We ran r2SCAN+rVV10 on P21/c ZrO$_2$ co-doped with 6.25% Al and 6.25% Sc on the cation sublattice, charge-compensated by vacancies on 3.12% of O sites (zero pressure, one Zr$_{28}$Al$_2$Sc$_2$O$_{62}$ SQS) and found that its mass per unit volume is 5.532 g/cm3 and its effective polar phonon frequency ω$_{eff}$ is 339 cm⁻¹.
We ran DFT-PBEsol on chemical (antisite) disorder in Al$_2$Y (space group Fd$\bar{3}$m) (S$_{LRO}$ = 0.76, versus 1 for the ordered crystal and 0 for random site occupancy) and found that its mass per unit volume is 3.86 g/cm3 and its (V − V$_{perfect}$)/V$_{perfect}$ at equal number of lattice sites (uncertainty ≥ 0.5 pp) is 3.1 %.